Task: estimate the PBEsol on HSE06 geometries result for a substitutional Be atom in cubic diamond (carbon) (charge -1, spin 1/2, about C3v symmetry, nucleus: C with 3 C at 1.50 to 1.53 Å and 1 Be at 1.63 Å, 2.72 Å from the atom with the most spin, mean of 3 alike).
Answer: A_iso(¹³C) 7.47 MHz, ¹³C anisotropic hyperfine parameter b (A∥ = a + 2b) 5.74 MHz and site spin magnetisation (Voronoi-cell integration) 0.043 electrons

Task: estimate the DD-PBE0 on HSE06 geometries result for vanadium substituting for Si neighboring F substituting for C in 4H-silicon carbide (4H polytype, charge 0, spin 1, on the hexagonal site of Si and the quasi-cubic site of C, about Cs symmetry, nucleus: C with 3 Si at 1.85 to 1.86 Å and 1 V at 1.99 Å, 1.99 Å from the atom with the most spin).
Answer: A_iso(¹³C) -12.1 MHz, ¹³C anisotropic hyperfine parameter b (A∥ = a + 2b) -0.50 MHz and site spin magnetisation (Voronoi-cell integration) -0.014 electrons